Task: estimate the r²SCAN result for SiGeO4 [Pnc2].
Answer: E_f -2.28 eV per atom

When Si0.8Ge0.2 (alloy, Fd-3m) is measured, the Young's modulus is 141 GPa (polycrystal, n-type, spark plasma sintered, nanoindentation), the Poisson's ratio is 0.235 (polycrystal, n-type, ball milled and hot pressed) and the nanoindentation hardness is 13.7 GPa (polycrystal, n-type, ball milled, spark plasma sintered).
Task: estimate the r²SCAN result for GeSi4 [C2/m].
Answer: G_VRH 67.13 GPa, Young's modulus E in the Hill approximation 162.1 GPa, Poisson's ratio (Voigt–Reuss–Hill average) 0.207, theoretical Vickers hardness (Hv, empirical model) 10.14 GPa and polycrystalline P-wave velocity 7.805 km s⁻¹